DFT results

tetragonal MgSnSb2 (space group I-42d, tetragonal), temperature: 600, bands: hse06, carriers: holes, doping: 19 / perturbation theory (r2SCAN) / electronic dielectric constant supplied to AMSET 11.9